Computed values

PBEsol ΔSCF on r²SCAN+rVV10 geometries gives a surface Mg atom (bonded to 5 O, and to F of the adsorbate; level with the adsorbate-free surface's top heavy atom) beside intact adsorbed XeF2 on clean MgO(100) (surface coverage 0.71 nm⁻²) (remark: its lab check passed, but had no case like this; at best metastable, as a reacted form is lower) an EB(Mg 2p3/2) − EB(substrate Mg 2p3/2) of 0.55 eV.